| Crystal | Symmetry | Case | Functional | Density of states within about 0.4 eV of the Fermi energy [states/eV per atom] |
|---|---|---|---|---|
| As2 Sc3 | #62 | P substitutional on As (7-fold site), 1 of 16 replaced | DFT (r2SCAN) | 0.722 |
| Pd14 Ti1 Zr1 | #123 | neutral missing Pd atom (site 5 of 5), 32-atom host supercell | DFT (r2SCAN) | 0.850 |
| Al13 Co1 Nb12 | #8 | dopants close together | HSEsol | 0.431 |
| S2 Se6 Ta1 W3 | #187 | Sb substitutional on Se (site 2 of 3), 16.7% Sb doping | r2SCAN+D3(BJ) | 0.352 |